Computed values

crystal, system, method, remark, fault energy γ [mJ/m²]
(111) planar fault of intrinsic type in a random face-centered cubic Ag0.917In0.083 alloy, no segregation, RPBE on r²SCAN geometries, the same calculation in r2SCAN missed its lab check, 3.8